Calculated properties

Within PET-OMat-S (machine-learned potential), monoclinic TiWRu2Si4 in P2/m is found to have an E_f of -0.41 eV atom⁻¹. monoclinic LaYFe2CGe2 in Cm (+1% uniaxial strain along [100]) was studied in DFT-r2SCAN, where its first-shell La bond distance (max.) equals 2.722 Å and its mean ε_trans equals -0.184 %. Within DFT-r2SCAN, rhombohedral Zr2Au2C in R-3m is found to have an average DOS within approximately ±0.2 eV of the Fermi level of 0.401 states/eV per atom, a modulus of rigidity (Hill average) of 60.01 GPa, an isotropic Young's modulus in the Voigt–Reuss–Hill (VRH) scheme of 157.7 GPa, a single-crystal elastic constant C11 of 210.9 GPa, a single-crystal elastic constant C12 of 85.65 GPa and a single-crystal elastic constant C13 of 111.8 GPa. hexagonal W2N3 in P63/mmc (at 4.5 GPa) was studied in r2SCAN+D3(BJ), where its volumetric change equals -3.799 %.